Simulation summary

[CCSD(T)//ωB97X-D3(BJ)] gas-phase dissociative electron attachment e⁻ + Mo(C4H6) → Mo⁻ + 1,3-C4H6, ligand: butadiene (remark: not checked against measurements; some of this molecule's thresholds have a large triples correction; a ground state's spin is unsure): reaction threshold energy from thermochemistry at 0 K = 0.46 eV